We ran r2SCAN on r2SCAN+rVV10 geometries on a freestanding ZrO2 membrane with (001) faces and 6 cation layers, derived from the polar oIII polymorph (Pca2_1) (Ps ∥ c, 1×2, 2 OH⁻ added on the face the polarization points toward and 2 H⁺ on the opposite face, 1 Al for Zr with 1 F for O per 53 Å² cell, dopants in the first cation layer at the face the polarization points away from) (remark: not checked against measurements) and found that its dopant solution energy per Al atom, referenced to α-Al2O3 and HF consumed and monoclinic ZrO2 and H2O released is -1.386 eV per Al.
We ran r2SCAN on r2SCAN+rVV10 geometries on a free-standing (100) film of 6 cation layers cut from polar orthorhombic (Pca21) HfO2 (polar axis c, 1×2 cell, bare, doped with 1 Al for Hf and 1 F for O per 51 Å² cell, dopants in the second cation layer) (remark: not checked against measurements; includes a lasting rearrangement of the host) and found that its dopant solution energy per Al atom, referenced to α-Al2O3 and HF consumed and monoclinic HfO2 and H2O released is -0.689 eV per Al and its change in vacuum-level offset upon doping (face nearer the dopants minus far face) is 0.41 eV.